Simulation summary

BEEF-vdW run on In3Ga4P3Sb4 in R3m, +1.5% uniaxial strain along [0001] finished: energy relative to the unstrained cell = 1.677 meV/atom, uniaxial stress, positive in tension = 1.276 GPa
HSE06 run on CaMg5Se6 in C2/m, +0.8% biaxial strain in the (100) plane finished: longest distance from Se to its first shell of neighbours = 2.894 Å, strain normal to the (100) plane = -0.479 %
r2SCAN run on trigonal Fe₂Sn intermetallic in P-3m1 finished: density of states within about 0.2 eV of the Fermi level = 0.457 states/eV per atom, mean Fermi velocity = 5.667 10⁵ m/s, spin polarisation near the Fermi level = -36.92 %, shear modulus (Hill average) = 40.53 GPa, Young's modulus (Hill average) = 109.1 GPa, elastic constant C11 = 217.4 GPa
PBEsol run on trigonal B₂BaBe₂F₂O₆Zn in P-3, pressurized to 8 GPa finished: mean electron effective mass = 0.66 m_e
r2SCAN run on trigonal Al₄As₅In₂P in P3m1, with the lattice vectors of Ga₂Al₄As₅P finished: elastic constant C33 = 183.7 GPa, elastic constant C44 = 29.66 GPa, Poisson's ratio (Hill average) = 0.328, longitudinal speed of sound in a polycrystal = 5.668 km/s, transverse speed of sound in a polycrystal = 2.867 km/s, elastic Debye temperature = 339.4 K
BEEF-vdW run on monoclinic As₃SbSe₂Te₄ in Pm (remark: doubtful) finished: extinction coefficient at 589 nm = 4.955
r²SCAN0 run on triclinic HfPtS₄ (hafnium platinum sulfide) in P1 finished: calculated band gap = 2.58 eV
rev-vdW-DF2 run on monoclinic Sn₂HfBr₈ (tin hafnium bromide) in C2/m finished: mean distance from the Br site to its first shell of neighbours = 2.694 Å
HSE06 run on tetragonal Ir₅Ni₃ intermetallic in I-4m2, (001) plane strained biaxially by -2.4% finished: volume = 12.5 Å³/atom
LDA run on rhombohedral AgCaClTe in R-3m (remark: doubtful: it includes the strain energy of another functional's geometry) finished: formation energy = -1.42 eV/atom
AM05 run on tetragonal FeCoNi₂ intermetallic in I4/mmm (remark: doubtful: it includes the strain energy of another functional's geometry) finished: formation energy = -0.04 eV/atom
PET-OMat-S (machine-learned potential) run on tetragonal Ru₈Si (ruthenium silicide) in I4/mmm, uniaxial [110] strain of +2.4% finished: volume = 13.8 Å³/atom